DFT results

- orthorhombic cesium tin bromide: PBEsol volume 35.8 Å³/atom
- Al3PSb2 [Imm2]: PET-OMat-S (machine-learned potential) volume 26.7 Å³/atom
- Ag6InSn [P4/mmm], (001) plane strained biaxially by +1.5%: PBE volume 19.3 Å³/atom
- In2Al2PAs3 [R3m], -2.4% biaxial strain in the (11-20) plane: PBEsol volume 19.4 Å³/atom